DFT results

Formula	Space group	Case	Functional	Lowest energy found relative to the nearest pair (charge -1, 4.6 Å apart) [eV]	Lowest energy found relative to the nearest pair (charge -1, 4.92 Å apart) [eV]
monoclinic HfO2	P21/c	C on O's site next to Nb on Hf's site	DFT-r2SCAN	1.27	1.31